DFT results

We ran DFT (r2SCAN) on BaSc₂Te₄O₁₂ [No. 2] (-3.6% [100] uniaxial strain, lateral dimensions fixed) and found that its onset energy of strong light absorption (abs. coeff. 10/μm) is 4.174 eV, its optical reflectance for 589 nm light is 12.19 %, its 589 nm refractive index is 2.073, its extinction coefficient k at 589 nm is 0.000, its 193 nm refractive index is 2.348 and its extinction coefficient k at 193 nm is 1.236.

When BaCu2Se2 [Pnma] (+1.5% biaxial strain in the (001) plane) is calculated with evGW@r²SCAN, the onset energy of strong light absorption (abs. coeff. 10/μm) is 2.354 eV, the optical reflectance for 589 nm light is 28.62 %, the 589 nm refractive index is 3.260, the extinction coefficient k at 589 nm is 0.349, the 193 nm refractive index is 2.397 and the extinction coefficient k at 193 nm is 1.636.